Computed values

formula	symmetry	case	functional	result
tetragonal AlAg8	I4/mmm	-1.5% (110) biaxial strain	DFT (r2SCAN)	strain normal to the (110) plane 2.178 %
tetragonal Al3CuRu2W2	P4mm	-	PET-MAD-S 1.6 (machine-learned potential)	shear modulus (Hill average) 66.86 GPa; Young's modulus (Hill average) 177.2 GPa; elastic constant C11 192.8 GPa; elastic constant C12 139.0 GPa; elastic constant C13 156.3 GPa; elastic constant C33 263.8 GPa
ZnAsS3	C2/m	+1.5% biaxial strain in the (001) plane	DD-r2SCANH	theoretical smallest direct gap 3.136 eV
tetragonal Cu2PtIr	P4mm	-	PET-OMat-S (machine-learned potential)	elastic constant C44 109.3 GPa; Poisson's ratio (Hill average) 0.314; longitudinal speed of sound in a polycrystal 4.477 km/s; transverse speed of sound in a polycrystal 2.330 km/s; elastic Debye temperature 325.8 K